| formula | symmetry | method | result |
|---|---|---|---|
| rhombohedral PuCmFe4 | No. 166 | r2SCAN | largest atom-resolved magnetic moment 7.23 μ_B; magnetisation μ0M 0.49 T; absolute spin polarisation at the Fermi level 80 %; energetic preference for ferromagnetism over the lowest-lying alternative ordering -227 meV per magnetic atom |
| monoclinic Nb3CrSb8 | No. 6 | r2SCAN | enthalpy of formation -0.20 eV/atom |